Formula & Space group & Functional & Remark & Excess enthalpy over a mechanical mixture of Pm$\bar{3}$m Ni$_{3}$RuSi$_{8}$ and Pm$\bar{3}$m Co$_{3}$RuSi$_{8}$ [meV atom⁻¹] \\
\hline
CoNi$_{2}$RuSi$_{8}$ & P4/mmm & MS2 & doubtful: it includes the strain energy of another functional's geometry & -13.23 \\